Simulation summary

* amorphous Ga-Zn-O with Ga:Zn = 1:5, H atom (neighbours Ga at 1.64 Å (which has 3 O), Zn at 1.74 Å (3 O); nearest O at 2.60 and 2.80 Å) at an O vacancy holding two H (charge 0; as two H on metals; the missing O was bonded to 1 Ga and 3 Zn; nearest metals Ga at 1.6 Å, Zn at 2.1 Å, Zn at 2.2 Å, Zn at 3.0 Å and Zn at 3.5 Å): LAK on r2SCAN geometries (remark: such values missed their lab check, which had only other elements; a learned potential made the glass; includes a lasting rearrangement of the glass) electric quadrupole coupling constant C_Q of the ²H nucleus 0.065 MHz, EFG asymmetry parameter η 0.47
* C on Si's site near the interface of nitrided SiO2 on the polar faces of 4H-SiC, 3.2 Å into the 4H-SiC from interface 1, the Si face, (0001), of 4H-SiC against nitrided SiO2, at a site bonded to 4 C: HSE06 (remark: one site in one model; this method missed its lab check) effective correlation energy U (negative for negative-U behavior), charge state 0 2.23 eV
* amorphous In-Ga oxide (In:Ga = 1:2), Ga atom (with a share of the trapped electrons; neighbours O at 1.85, 1.92 and 1.92 Å; nearest metal In at 2.57 Å; 5.11 Å from the defect) at an O vacancy holding one H (charge -1; as H on metal; the missing O was bonded to 1 In and 3 Ga; nearest metals Ga at 1.4 Å, Ga at 2.0 Å, Ga at 2.3 Å, In at 3.1 Å and Ga at 3.3 Å): r2SCAN (remark: a learned potential made the glass; metals trap two of the electrons, and in HSE06 such forms are almost never as stable as charge +1) additional s electron count in the atom's sphere compared with its defect-free value 0.12
* gas-phase conversion of MoF5 to Mo(OOH)F4 via protonolysis by H2O2 with release of HF: transition-state theory with Eckart tunneling on ωB97M-V//ωB97X-D3(BJ) (remark: this method missed its lab check on rates) common logarithm of the limiting high-pressure reaction probability per collision at 100 °C -5.7, common logarithm of the limiting high-pressure reaction probability per collision at 200 °C -5.6, common logarithm of the limiting high-pressure reaction probability per collision at 300 °C -5.6, common logarithm of the limiting high-pressure reaction probability per collision at 400 °C -5.5